Mg2ClBr3 (P2/m), sheet, 2 layers
functional: PBE+D3(BJ)
nearest-neighbor distance averaged over all atoms: 2.603 Å
distance between the outermost atomic planes: 9.425 Å
mean layer spacing: 6.260 Å

rock-salt AlN
functional: PET-OMAD-S (machine-learned potential)
VRH shear modulus G: 222.2 GPa
Young's modulus (Voigt–Reuss–Hill average): 515.2 GPa
elastic constant C11: 441.1 GPa
elastic constant C12: 157.6 GPa
elastic constant C44: 300.2 GPa
νH: 0.159
experiment: AlN (P63mc): shear modulus = 130 GPa, Young's modulus = 340 GPa, Poisson's ratio = 0.234 (ceramic, sample density 3.254 g/cm3)

PtRu2GaAl2 (Cmmm, orthorhombic), (100) facet, 8.5 Å thick
functional: DFT (LDA)
WF: 4.93 eV

MoS2, sheet
functional: HSE06@PBE
E_vac − E_CBM: 3.91 eV